Task: estimate the DFT (PBEsol) result for the (11-20) surface of CoCu3 [P-6m2] (3.7 Å film) (remark: doubtful).
Answer: density of states within about 0.2 eV of the Fermi level 0.627 states/eV per atom